First-principles data

Boltzmann equation in r2SCAN+rVV10 run on W2SiS6 in Aem2, temperature: 300 finished: mean phonon thermal conductivity κ_ph at 300 K calculated using r2SCAN with van der Waals corrections = 14.5 W/mK, r2SCAN Boltzmann-equation mean phonon linewidth relative to frequency at 300 K = 3.26 %, ratio of coherence conductivity κ_c to total lattice thermal conductivity κ_L at 300 K (BTE with the r2SCAN functional) = 2.62 %
r2SCAN run on Ga2MgGeN4 in I-42m finished: density ρ = 5.27 g/cm3, E_hull (compound itself excluded from the hull) = 24 meV/atom, atomization energy per atom = 4.47 eV atom⁻¹